Computed values

amorphous SiO2 with 4.1 OH per nm², B2H6 adsorbed, 1.45 nm² cell by transition-state theory on rev-vdW-DF2//r2SCAN+rVV10 (remark: not checked against measurements; one patch of a glass that a learned potential made; the slab has a lower form) -> molecular desorption activation energy from the local Arrhenius slope at 250 °C 0.28 eV, base-10 logarithm of the rate constant for desorption of the intact molecule in s⁻¹ at 150 °C 11.2, base-10 logarithm of the rate constant for desorption of the intact molecule in s⁻¹ at 250 °C 11.9, base-10 logarithm of the rate constant for desorption of the intact molecule in s⁻¹ at 350 °C 12.3, base-10 logarithm of the rate constant for desorption of the intact molecule in s⁻¹ at 450 °C 12.5
clean amorphous HfO₂, tetrakis(ethylmethylamido)hafnium adsorbed, 1.19 nm² periodic slab model by transition-state theory on r2SCAN+rVV10 (remark: crowded by its periodic images; one patch of a glass that a learned potential made; the adsorbed molecule has a nearly broken bond) -> molecular desorption activation energy from the local Arrhenius slope at 250 °C 3.59 eV, log10 of the prefactor of molecular desorption in s⁻¹ at 250 °C 22.3, base-10 logarithm of the rate constant for desorption of the intact molecule in s⁻¹ at 150 °C -20.5, base-10 logarithm of the rate constant for desorption of the intact molecule in s⁻¹ at 250 °C -12.3, base-10 logarithm of the rate constant for desorption of the intact molecule in s⁻¹ at 350 °C -6.8, base-10 logarithm of the rate constant for desorption of the intact molecule in s⁻¹ at 450 °C -2.8
β-Si₃N₄(0001) slab carrying 6.0 OH and 6.0 NH surface groups per nm², MoOF4 adsorbed, 1.50 nm² periodic slab model by transition-state theory on r2SCAN+rVV10 (remark: not checked against measurements; includes a surface proton's move; the slab has a lower form) -> molecular desorption activation energy from the local Arrhenius slope at 250 °C 1.07 eV, log10 of the prefactor of molecular desorption in s⁻¹ at 250 °C 17.1, base-10 logarithm of the rate constant for desorption of the intact molecule in s⁻¹ at 150 °C 4.3, base-10 logarithm of the rate constant for desorption of the intact molecule in s⁻¹ at 250 °C 6.8, base-10 logarithm of the rate constant for desorption of the intact molecule in s⁻¹ at 350 °C 8.4, base-10 logarithm of the rate constant for desorption of the intact molecule in s⁻¹ at 450 °C 9.6
clean (0001) facet of Ru, RuO4 adsorbed on a full inhibitor layer of butylphosphonic acid (bound by BuPO3H2 → PC4H10O3* + ½ H2; 5.7 per nm²), 1.57 nm² periodic slab model by transition-state theory on r2SCAN+rVV10 (remark: not checked against measurements; each molecule is taken to wait as the bound ion; the adsorbed precursor is ionized, so this holds only at about one per cell; the reference layer relaxed to a lower form; with estimated vibrations) -> molecular desorption activation energy from the local Arrhenius slope at 250 °C 1.03 eV, log10 of the prefactor of molecular desorption in s⁻¹ at 250 °C 15.4, base-10 logarithm of the rate constant for desorption of the intact molecule in s⁻¹ at 150 °C 3.1, base-10 logarithm of the rate constant for desorption of the intact molecule in s⁻¹ at 250 °C 5.5, base-10 logarithm of the rate constant for desorption of the intact molecule in s⁻¹ at 350 °C 7.1
clean (110) facet of W, H2 adsorbed on a full inhibitor layer of hexafluoroacetylacetone (enol) (bound by Hhfac → C5HO2F6* + ½ H2; 2.0 per nm²), 1.48 nm² periodic slab model by transition-state theory on rev-vdW-DF2//r2SCAN+rVV10 (remark: r2SCAN+rVV10 missed its lab check on layers' densities and losses; the adsorbed molecule has a nearly broken bond) -> molecular desorption activation energy from the local Arrhenius slope at 250 °C 0.44 eV, base-10 logarithm of the rate constant for desorption of the intact molecule in s⁻¹ at 150 °C 9.9, base-10 logarithm of the rate constant for desorption of the intact molecule in s⁻¹ at 250 °C 10.9, base-10 logarithm of the rate constant for desorption of the intact molecule in s⁻¹ at 350 °C 11.6, base-10 logarithm of the rate constant for desorption of the intact molecule in s⁻¹ at 450 °C 12.1
clean (110) facet of Mo, tetrakis(dimethylamido)hafnium adsorbed on a full inhibitor layer of 3-hexyne (bound by hexyne → C6H9* + ½ H2; 3.3 per nm²), less one molecule per cell,, 1.54 nm² periodic slab model by transition-state theory on optB88-vdW//r2SCAN+rVV10 (remark: not checked against measurements; with estimated vibrations) -> molecular desorption activation energy from the local Arrhenius slope at 250 °C 0.92 eV, base-10 logarithm of the rate constant for desorption of the intact molecule in s⁻¹ at 150 °C 8.1, base-10 logarithm of the rate constant for desorption of the intact molecule in s⁻¹ at 250 °C 10.2, base-10 logarithm of the rate constant for desorption of the intact molecule in s⁻¹ at 350 °C 11.6